DFT results

chalcopyrite In₀.₅Ga₀.₅P (I4̄2d, no. 122) by DFT-HSE06 → theoretical smallest direct gap 1.997 eV; vs observed: In0.5Ga0.5P (alloy, F-43m): band gap = 1.9 eV (298 K, direct, disordered, lattice-matched to GaAs, spectroscopic ellipsometry)